[r2SCAN] TiCu4Se4 (space group No. 121), T = 300 K: cubic anharmonic force as a percentage of the harmonic force at classical thermal displacements = 21, four-phonon percentage of the total scattering rate of heat-carrying phonons = 12, 100 × κC/(κP + κC) = 3
[r2SCAN+rVV10] PtAsS4 (space group No. 12), T = 300 K: cubic anharmonic force as a percentage of the harmonic force at classical thermal displacements = 14, four-phonon percentage of the total scattering rate of heat-carrying phonons = 4, 100 × κC/(κP + κC) = 2
[r2SCAN+rVV10] Ca3GeSe4 (space group No. 25), T = 300 K: cubic anharmonic force as a percentage of the harmonic force at classical thermal displacements = 21, four-phonon percentage of the total scattering rate of heat-carrying phonons = 16, 100 × κC/(κP + κC) = 11
[r2SCAN] V2Mg2O7 (space group No. 15), T = 600 K: cubic anharmonic force as a percentage of the harmonic force at classical thermal displacements = 21, four-phonon percentage of the total scattering rate of heat-carrying phonons = 36, 100 × κC/(κP + κC) = 45
[r2SCAN+rVV10] CuAlTe2 (space group I-42d), at 300 K: cubic anharmonic force as a percentage of the harmonic force at classical thermal displacements = 21, four-phonon percentage of the total scattering rate of heat-carrying phonons = 17, 100 × κC/(κP + κC) = 1
[r2SCAN+rVV10] AlPTe4 (space group P-42c), at 300 K: cubic anharmonic force as a percentage of the harmonic force at classical thermal displacements = 18, four-phonon percentage of the total scattering rate of heat-carrying phonons = 12, 100 × κC/(κP + κC) = 13
[r2SCAN] wollastonite-2M (CaSiO3), T = 600 K: cubic anharmonic force as a percentage of the harmonic force at classical thermal displacements = 20, four-phonon percentage of the total scattering rate of heat-carrying phonons = 14, 100 × κC/(κP + κC) = 36
[r2SCAN] IrMg3O6 (space group No. 148), T = 300 K: cubic anharmonic force as a percentage of the harmonic force at classical thermal displacements = 16, four-phonon percentage of the total scattering rate of heat-carrying phonons = 5, 100 × κC/(κP + κC) = 11